TaNbC2 (P4/mmm), neutral N interstitial, 32-atom cell, from the pure elements by SevenNet-0 (machine-learned potential) => energy of formation 1.82 eV
NbWMo2S8 (P3m1), neutral W-on-Mo antisite (site 1 of 2), 36-atom cell, from the pure elements by rev-vdW-DF2 (remark: doubtful: it includes the strain energy of another functional's geometry) => energy of formation 0.12 eV